First-principles data

Crystal; Case; Method; Remark; Metastable (+1/+2) defect level above the top of the valence band [eV]
baddeleyite-type HfO2; defect pair of nitrogen in an interstitial position and a sulfur-on-oxygen substitution; r²SCAN; "S_O–N_i(+1) can rearrange into a lower defect; S_O–N_i can rearrange into a lower defect; a level of S_O–N_i may be missing"; 0.93